Simulation summary

Crystal, Case, Method, Remark, Energy of mixing from NbPtSe2Te2 and NbPtS2Te2 as such sheets [meV/atom]
Nb2Pt2Se3STe4, sheet, WC, doubtful: it includes the strain energy of another functional's geometry, 1.445